Computed values

MACE-MPA-0 (machine-learned potential) run on AlGa2ScO6 (R3) finished: E_form = -2.7 eV/atom
PBE run on NaV2O4 (P2/m) finished: a-axis lattice constant = 4.976 Å, b lattice parameter = 2.949 Å, cell length c = 5.927 Å
r2SCAN run on (0001) alpha-quartz germanium dioxide surface, thickness t = 5.8 Å (remark: doubtful: it includes the strain energy of another functional's geometry) finished: specific surface energy = 1.9 J m⁻²
MACE-MPA-0+D3(BJ) (machine-learned potential) run on In4ScY7N12 (I4/mmm) finished: bulk modulus K = 158 GPa
MS2 run on ordered MgS0.25Se0.75 (R3m), Sb substituting for Se (Sb_Se) (site 1 of 3), 1 out of 12 (remark: doubtful: the moment doesn't fit the electron count, so bands are partly filled on this k-mesh) finished: total spin moment ms of the cell = 0.779 μ_B, maximum spin magnetic moment on a single atom = 0.223 μ_B
PW91 run on (110) L10 GaMn surface, thickness t = 5.6 Å finished: electronic DOS in a window of about ±0.2 eV centered on the Fermi energy = 0.805 states/eV per atom, spin polarisation near the Fermi level = 0.17 %, maximum spin magnetic moment on a single atom = 2.647 μ_B
r2SCANh run on ordered Mg0.25Cd0.25Zn0.5Te (Pmm2) finished: calculated VBM–CBM gap = 2.3 eV
r2SCAN run on MoWTaS6, Br substituting for S (Br_S) (next to 1 Ta and 2 W) in a sheet, 1 out of 30 finished: electronic DOS in a window of about ±0.4 eV centered on the Fermi energy = 0.244 states/eV per atom